First-principles data

Crystal & Case & Method & Remark & Result \\
\hline
2H-AlN & defect pair of a titanium atom occupying an aluminum lattice site and a beryllium atom occupying an aluminum lattice site, charge -1, spin 1/2, about Cs symmetry, nucleus: Al with 4 N at 1.87 to 1.92 Å, 3.26 Å from the atom with the most spin, mean of 2 alike & r²SCAN on HSE06 geometries & the sign means little, as η is near 1 & ²⁷Al quadrupolar coupling constant 3.14 MHz \\
corundum (Al$_{2}$O$_{3}$) & interstitial molybdenum, charge +2, spin 1, about S6 symmetry, nucleus: Al with 6 O at 1.81 to 2.03 Å, 2.88 Å from the atom with the most spin, mean of 6 alike & r²SCAN on HSE06 geometries & - & ²⁷Al quadrupolar coupling constant -2.35 MHz; N↑ − N↓ in the atom's Voronoi cell 0.004 electrons \\
beta-Ga$_{2}$O$_{3}$ & defect pair of a magnesium atom occupying a gallium lattice site and an aluminum atom occupying a gallium lattice site, charge +1, spin 1, on the Ga site with 6 O at a mean 2.00 Å and the Ga site with 6 O at a mean 2.00 Å, about C1 symmetry, nucleus: Al with 6 O at 1.88 to 2.00 Å, part of the defect, 4.9 Å from the atom with the most spin & PBEsol on HSE06 geometries & - & ²⁷Al quadrupolar coupling constant 3.08 MHz; N↑ − N↓ in the atom's Voronoi cell -0.005 electrons \\
bixbyite In$_{2}$O$_{3}$ & defect pair of an aluminum atom occupying an indium lattice site and an aluminum atom occupying an indium lattice site, charge +1, spin 1/2, on the In site with 6 O at a mean 2.18 Å and the In site with 6 O at a mean 2.19 Å, about C1 symmetry, nucleus: Al with 5 O at 1.84 to 1.95 Å, part of the defect, 2.85 Å from the atom with the most spin & PBEsol on HSE06 geometries & - & ²⁷Al quadrupolar coupling constant 6.18 MHz; N↑ − N↓ in the atom's Voronoi cell -0.001 electrons \\